DFT results

crystal, case, theory, remark, result
Ga on Si's site near the interface of SiO2 on the polar faces of GaN, "1.3 Å into the amorphous SiO2 from interface 2, the N face, (000-1), of GaN against SiO2, at a site bonded to 1 N + 3 O", HSE06, one site in one model; involves a charge at which the stack's own anions bond to each other; this method missed its lab check, transition level above valence band of GaN (+1/-1) 1.14 eV; transition level below conduction band of GaN (+1/-1) 2.07 eV; transition level above valence band of amorphous SiO2 (+1/-1) 2.19 eV; transition level below conduction band of amorphous SiO2 (+1/-1) 5.28 eV
N vacancy with 2 H atoms added near the interface between Al₂O₃ and GaN(0001), "0.9 Å into the GaN from interface 2, the N face, (000-1), of GaN against Al2O3", r²SCAN, one site in one model; a metastable level in HSE06; the same calculation in HSE06 missed its lab check, transition level above valence band of GaN (+2/+1) 0.89 eV
"Ga DB (3 N back-bonds) with Ge on the Ga site, Si₃N₄ on polar GaN, near-interface", "0.6 Å into the GaN from interface 1, the Ga face, (0001), of GaN against Si3N4", HISS, one site in one model; the same calculation in HSE06 missed its lab check, transition level above valence band of GaN (+2/+1) 1.49 eV; transition level above valence band of GaN (+1/0) 1.97 eV